Simulation summary

crystal  space group  case  functional  remark  result
CH2C(O)O adsorbed on Co(0001)  -  -  rev-vdW-DF2  this method missed its lab check  reaction energy to form it from the gases CH4, H2O and H2 2.35 eV
low-density non-crystalline InGaZnO4 (mass density 5.24 g/cm³)  -  sample 8, generated by quenching, no defect introduced  HSE06 ΔSCF on r2SCAN geometries  such values missed their lab check; a learned potential made the glass  shift of the mean ΔBE (O 1s − In 3d) from its value in crystalline In2O3 0.00 eV; change in the mean core-level separation Eb(O 1s) − Eb(Ga 2p) compared with the β-Ga2O3 crystal -0.26 eV; shift of the mean ΔBE (O 1s − Zn 2p) from its value in crystalline ZnO -0.31 eV
alpha-quartz SiO2  No. 154  fluorine replacing oxygen paired with phosphorus replacing silicon, charge +1, spin 1/2, about C1 symmetry, nucleus: O with 1 P at 1.55 Å and 1 Si at 1.68 Å, 1.55 Å from the atom with the most spin  PBEsol on HSE06 geometries  this charge is never the stable one  ¹⁷O Fermi contact term -36.8 MHz; ¹⁷O anisotropic HFCC A_aniso (A∥ = A_iso + 2A_aniso) -19.0 MHz; ¹⁷O nuclear quadrupole coupling e²Qq/h -6.30 MHz; site spin magnetisation (Voronoi-cell integration) 0.106 electrons
isolated system of one neutral lithium atom and one neutral nickel atom  -  CM-frame energies, classical scattering off the repulsive wall of the lowest electronic state found  scalar-relativistic MP2  not checked against measurements; less sure, as one determinant describes the pair poorly; far from CCSD(T), as second order isn't enough  diffusion cross section at 100 eV 1.41 Å²; diffusion cross section at 300 eV 0.730 Å²; diffusion cross section at 1000 eV 0.301 Å²; diffusion cross section at 3000 eV 0.117 Å²
orthorhombic Y3Ge5  -  r2SCAN-relaxed structure, a < c < b  r2SCAN + Boltzmann transport with a constant mean free path  this method missed its lab check; the bands' parts of the mean Hall coefficient nearly cancel, so unequal scattering could change even its sign; so anisotropic that a polycrystal's value can lie far from the mean  effective carrier density derived from the magnitude of the averaged Hall coefficient at 295 K 1.19 ×10²² cm⁻³; 295 K Hall mobility per nm of MFP 1.66 cm²/Vs
polar orthorhombic (Pca21) ZrO2 with Ba on 3.12% of the cation sites and compensating vacancies on 1.56% of the O sites  -  one Zr31BaO63 quasi-random supercell as a single-domain (111) film, equibiaxial strain of -1%, Voigt axes set with 1 on the long axis and 3 on the polarization vector counted from the fluorite structure  LDA  not checked against measurements  elastic stiffness C11 399 GPa; elastic stiffness C22 356 GPa; elastic stiffness C33 340 GPa; elastic stiffness C23 118 GPa; elastic stiffness C13 129 GPa; elastic stiffness C12 163 GPa
HfF4 on clean monoclinic WO3(001)  -  adsorbed without dissociation, 0.92/nm²  r2SCAN+rVV10  partly dissociated, with a bond stretched by over 18%  net charge of the adsorbed species by Bader partitioning -0.01 e; shift in the local vacuum level above the surface upon adsorption 0.84 eV
gas-phase dissociative ionization e⁻ + W(iPr)Cl5 → W(iPr)Cl4⁺ + Cl + 2 e⁻  -  -  r2SCAN-D4//ωB97X-D3(BJ)  not checked against measurements; a ground state's spin is unsure  thermodynamic threshold energy at 0 K 9.87 eV
SnO2 (P42/mnm) with Zr on 3.12% of the Sn sites (8.6×10²⁰ cm⁻³)  -  periodic array of neutral dopants, at the undoped r2SCAN lattice, no spin-orbit coupling  TASK on r2SCAN geometries  not checked against measurements  impurity scattering potential for electrons (rms matrix element times cell volume) at q = 0.66 Å⁻¹ and 1.28 eV from the conduction band edge 76 eV Å³
the gas-phase reaction AlCl2(acac) → AlCl(acac) + Cl  -  acac: acetylacetonato  r2SCAN-D4//PBE0-D3(BJ)  not checked against measurements  BDE at 298 K 518.3 kJ mol⁻¹
NiAl(110) (clean surface)  -  Si atom (bonded to O and 3 C) of intact adsorbed SiMe3(OMe), surface coverage 1.08 nm⁻²  PBEsol ΔSCF on r2SCAN+rVV10 geometries  not checked against measurements; the hole is probably overscreened in this small cell  core-level Si 2p3/2 binding-energy shift (relative to Si bonded to O and 3 C in gaseous SiMe3(OMe), after adding the adsorbate-free surface's work function) 0.19 eV
bare (100) face of TiN vs. amorphous SiO2 with 4.1 OH per nm²  -  initial uptake of bis(cyclopentadienyl)dihydridomolybdenum after the inhibitor (dimethylamino)trimethylsilane (100 Pa; a layer with a one-molecule gap in each cell wherever it stays), precursor supplied at 10 Pa  transition-state theory on optB88-vdW//r2SCAN+rVV10 (no better than guessing on published processes)  r2SCAN+rVV10 missed its lab check on sticking probabilities; first steps on ideal surfaces, not a film's selectivity; one patch of a glass that a learned potential made; the slab has a lower form; this approach missed its lab check on selectivity; uptake on SiO2 is rough; uptake on TiN(100) may be too high  lg of the uptake rate on TiN(100) relative to that on SiO2, at 150 °C 21.8; lg of the uptake rate on TiN(100) relative to that on SiO2, at 250 °C 18.5